Computed values

compound & case & method & remark & result \\
\hline
SiO$_2$(101) (α-cristobalite, single SiOH: 4.9 nm⁻²) & C atom (in C3H7O2Si; bonded to H and 2 O) of the adsorbed product of the step O-SiMe2(NMe2)* + HCOOH → O-SiMe2(O2CH)* + HNMe2 (earlier: SiMe2(NMe2)2 binds at O-H and loses NMe2 as HNMe2), coverage 0.61 per nm² & r2SCAN on r2SCAN+rVV10 geometries & the product may have lower forms; less sure, as electrons probably drifted into a level that the hole pulls down & Bader charge of C with the core hole (hole charge included) 0.54 e; extra electrons in the adsorbate's Bader volumes with the core hole relative to the ground state (overestimate of charge transfer) 0.14 \\
bare Ru(0001) & C atom (bonded to 3 H and C; one of 3 alike) of intact adsorbed tBuCOOH, coverage 0.99 per nm² & r2SCAN on r2SCAN+rVV10 geometries & - & Q$_{Bader}$ of C (ground state) -0.03 e; difference between the highest and lowest initial-state C 1s shifts of like atoms 0.22 eV \\